Calculated properties

Q: What does DFT-PBEsol give for a Co1 Fe1 Mn1 Ti1(110) slab (space group #216) (8.1 Å thin film) (remark: doubtful)?
A: The calculated band gap is 0.00 eV.

Q: What does LAK give for a sheet of CdAt2 (space group R-3m) (4 layers)?
A: The ionization potential is 5.90 eV.

Task: estimate the rev-vdW-DF2 result for TaMo3Se2S4Te2 (space group Cm).
Answer: density of states within about 0.4 eV of the Fermi level 0.305 states/eV per atom

Task: estimate the DFT-HSE06 result for the Mn_Mo defect in Mo6 Ta2 Ti1 (space group #162) (substitution level 1/18).
Answer: density of states within about 0.4 eV of the Fermi level 0.519 states/eV per atom